Task: estimate the RPBE//r2SCAN+rVV10 result for the etch step *AlCl + *Cl → AlCl2(g) (the Al is an adatom, and takes Cl from the terrace) on Al(111) with 5.4×10¹⁴ cm⁻² Cl adsorbed on the terrace (1.10 nm² supercell) (remark: not checked against measurements; the open-shell product is less sure).
Answer: desorption energy of the volatile product 1.39 eV

Q: What does r2SCAN+rVV10 give for beryllium-doped wurtzite Zn$_{0.67}$Mg$_{0.33}$O (8.33% of cation sites) (fully relaxed, single Zn$_{28}$Mg$_{16}$Be$_4$O$_{48}$ SQS)?
A: The average effective coordination number of Zn is 4.0, the mean bond length around Zn is 1.967 angstrom, the average effective coordination number of Mg is 4.0, the mean bond length around Mg is 1.959 angstrom, the average effective coordination number of Be is 3.9 and the mean bond length around Be is 1.706 angstrom.

Q: What does transition-state theory on rev-vdW-DF2//r2SCAN+rVV10 (no better than guessing on published processes) give for the initial uptake of tricarbonyl(trimethylenemethane)ruthenium after the inhibitor trimethoxy(propyl)silane (100 Pa; a full layer wherever it stays) on TiN(111) bearing a full monolayer of O on the next N sites, one third of them capped with H, vs. amorphous SiO$_2$ at 4.1 OH/nm² (10 Pa precursor partial pressure) (remark: this method missed its lab check on sticking probabilities; first steps on ideal surfaces, not a film's selectivity; one patch of a glass that a learned potential made; the reference surface relaxed to a lower form; the slab has a lower form; this approach missed its lab check on selectivity)?
A: The lg of the uptake rate on surface-oxidised TiN relative to that on SiO$_2$, at 150 °C is -7.4.

Task: estimate the B2GP-PLYP-D3(BJ)//ωB97X-D3(BJ) result for the gas-phase dissociative electron attachment e⁻ + AlMe(iPr) → AlMe + iPr⁻ (remark: not checked against measurements).
Answer: E$_{th}$ (thermochemical, 0 K) 1.76 eV

Q: What does HSE06 on r2SCAN geometries give for a Ga atom (bonded to 4 O; 3.06 Å from the defect) at interstitial H (charge +1; as a hydroxyl; nearest metals Ga at 2.4 Å, Zn at 2.6 Å, Ga at 2.6 Å, Ga at 3.1 Å and Zn at 3.1 Å) in amorphous InGaZnO4 (remark: such values missed their lab check; a learned potential made the glass)?
A: The ⁷¹Ga quadrupolar coupling constant C_Q is 17.4 MHz.

Q: What does r2SCAN with spin–orbit coupling + Boltzmann transport give for Pd$_5$ZnP [P4/mmm] (remark: the same calculation in r2SCAN missed its lab check)?
A: The a-axis electron mean free path at 295 K, ρλ/ρ$_{ph}$ is 13.3 nm, the electron mean free path λ along c at 295 K, from the ρλ product and the phonon-limited resistivity is 11.3 nm, the current-weighted electron mean free path along the a axis at 295 K is 14.4 nm and the λ$_e$ along c (current-weighted, T = 295 K) is 12.0 nm.

Q: What does DFT-r2SCAN give for the point defect P$_\text{N}$ in beta-silicon nitride (3-fold Si-coordinated N site, mean distance 1.74 Å, total magnetic moment 1 μB for q = +1 and 0 μB for q = 0, metastable configuration for q = +1) (remark: one charge is never the lowest (negative U); one vibration describes it poorly; from an extrapolated curve; such values missed their lab check)?
A: The Huang–Rhys factor in charge state +1, starting from the geometry of charge state 0 is 29.

Task: estimate the optB88-vdW//rev-vdW-DF2 result for the dehydrogenation of CH$_3$OH* to CH$_3$O* by adsorbed N,N'-dimethylacetamidinate to form the adsorbed amidine on Ru(10$\bar{1}$1) (HMe-amd: N,N'-dimethylacetamidine, Me-amd: N,N'-dimethylacetamidinate) (remark: not checked against measurements).
Answer: reaction energy with each species adsorbed separately -0.46 eV

Q: What does DFT-r2SCAN give for the point defect N$_\text{O}$ in β-gallium(III) oxide (4-fold Ga-coordinated O site, mean distance 2.01 Å, total magnetic moment 1 μB for q = 0 and 0 μB for q = -1, metastable configuration for q = 0) (remark: such barriers missed their lab check, and real ones can be far lower)?
A: The classical electron trapping barrier from configuration-coordinate potential energy curves, defect charge 0 before capture is 0.09 eV.

Task: estimate the ωB97X-D3(BJ) result for gaseous SiF(OMe)3⁺ (doublet, cation of: fluorotrimethoxysilane).
Answer: largest ∠O–Si–O 118 deg

Q: What does DFT-r2SCAN give for Pd on C's site in 3C-SiC [F-43m]?
A: The Q$_{Bader}$(Pd), q = +2 is -1.42 e, the Q$_{Bader}$(Pd), q = +1 is -1.39 e and the Q$_{Bader}$(Pd), q = 0 is -1.38 e.

Q: What does r2SCAN+rVV10 give for MoCl5 adsorbed on a full inhibitor layer of C6H6 (bound by C6H6 → C6H5* + ½ H2; 2.6 per nm²), less one molecule per cell, on Mo(110) (clean surface) (surface cell area 1.54 nm²) (remark: not checked against measurements)?
A: The molecular E$_{ads}$, negative for exothermic adsorption is -6.58 eV.

Q: What does transition-state theory on rev-vdW-DF2//r2SCAN+rVV10 give for the reaction [C2H3N3]* + Mo(CO)6 → [C2H3N3]Mo(CO)5* + CO at a full inhibitor layer of 1,2,4-triazole (bound by triazole → C2H3N3*; 2.7 per nm²) on W(110) (clean surface) (cell footprint 1.48 nm², gas pressure set to 10 Pa) (remark: not checked against measurements; with estimated vibrations)?
A: The Arrhenius activation energy for desorption of the gaseous product at 250 °C is 1.70 eV, the log10 k in s⁻¹ for the product desorption step at 250 °C is 1.6 and the base-10 logarithm of the reactive sticking coefficient, 250 °C is -2.6.

Q: What does r2SCAN+rVV10//rev-vdW-DF2 give for the reaction chain-C6* → 2 CCC* on Al/Rh-terminated RhAl(110) (chain-C6: a chain of bare carbon atoms) (remark: the same calculation in rev-vdW-DF2 missed its lab check; a much lower path may exist)?
A: The reaction barrier measured from the adsorbed reactant is 2.13 eV.

Q: What does ωB97M-V/C-PCM//B3LYP-D4 with no outer waters give for the ligand exchange reaction [Zn(NH$_3$)(H$_2$O)$_5$]²⁺ + NH$_3$ → [Zn(NH$_3$)$_2$(H$_2$O)$_4$]²⁺ + H$_2$O in water (remark: the same calculation in ωB97M-V/SMD missed its lab check)?
A: The log K for binding at 25 °C is 4.4.

Task: estimate the DFT-PBEsol result for ScAgSn [P$\bar{6}$2m] (r2SCAN-optimized geometry).
Answer: ballistic conductance per unit area across the (0001) plane 0.158 ×10¹⁵ S/m², ballistic conductance per unit area across the (10$\bar{1}$0) plane 0.0956 ×10¹⁵ S/m², ballistic conductance per unit area across the (11$\bar{2}$0) plane 0.0934 ×10¹⁵ S/m² and ballistic conductance per unit area across the (10$\bar{1}$1) plane 0.146 ×10¹⁵ S/m²

Task: estimate the r2SCAN+rVV10//rev-vdW-DF2 result for the reaction Ir(Cp)* + O* → Ir(cyclo[CCHCHCHCH])* + OH* on Ir(111) (remark: this method puts whole depositions too far uphill).
Answer: reaction energy with each species adsorbed separately 0.84 eV

Task: estimate the RPBE result for ZrN [Fm-3m] (in shear on (001) along [110], other stresses relaxed).
Answer: shear stress (true) at 1.4% applied shear strain 1.62 GPa, shear stress (true) at 3.5% applied shear strain 4.07 GPa, shear stress (true) at 7% applied shear strain 8.26 GPa, shear stress (true) at 10.5% applied shear strain 12.6 GPa, shear stress (true) at 14% applied shear strain 16.8 GPa and shear stress (true) at 17.5% applied shear strain 20.6 GPa

Q: What does DD-RSH-CAM give for the point defect Ag$_\text{i}$ in bixbyite indium(III) oxide (remark: a lower state may be missing; this method missed its lab check on levels)?
A: The emission FWHM at 300 K for electron capture in charge state +2 is 0.62 eV.

Task: estimate the DFT-r2SCAN result for platinum at the coincidence interface joining Cu(111) to bcc Ta(110) (1 solute per 0.78 nm², 14:10 surface unit cell match, twist angle 10.2°, Ta strain 3.1% and -2.7%) (remark: not checked against measurements; an idealized interface, with no sites tried inside the Ta; the conductor would break within itself first).
Answer: solute energy on the Ta cleavage surface minus that on a substitutional site in bulk Cu (negative means segregation) -1.01 eV

Q: What does r2SCAN-D4//ωB97X-D3(BJ) give for the reaction GaH$_2$F(g) + e⁻ → GaH$_2$⁺(g) + F⁻(g) + e⁻ (remark: not checked against measurements)?
A: The E$_{th}$ (thermochemical, 0 K) is 9.50 eV.

Q: What does ωB97X-D3(BJ) give for gaseous AgH (name: silver monohydride)?
A: The net Hirshfeld charge on the Ag atom is 0.16 e and the net Hirshfeld charge on the H atom is -0.16 e.

Task: estimate the DFT-r2SCAN result for Cl_Ni at the (011) twin boundary of MnP-type NiSi (substitutional at a Ni site 2.6 Å from the GB plane, one solute per 0.66 nm²) (remark: not checked against measurements).
Answer: segregation energy relative to a substitutional site in bulk NiSi (negative = favorable segregation) -0.32 eV

Task: estimate the transition-state theory on optB88-vdW//r2SCAN+rVV10 (no better than guessing on published processes) result for the initial uptake of tricarbonyl(trimethylenemethane)ruthenium after the inhibitor iodoethane (100 Pa; a layer with a one-molecule gap in each cell wherever it stays) on bare Ru(0001) versus methylated amorphous SiO$_2$ (a model of SiOCH), with 2.8 Si-CH$_3$ and 1.4 OH per nm² (10 Pa precursor partial pressure) (remark: r2SCAN+rVV10 missed its lab check on sticking probabilities; first steps on ideal surfaces, not a film's selectivity; one patch of a glass that a learned potential made; the slab may have a lower form; this approach missed its lab check on selectivity; uptake on Ru(0001) may be too high; uptake on SiOCH may be too low).
Answer: log10(R_Ru(0001)/R_SiOCH) for uptake at 150 °C 8.2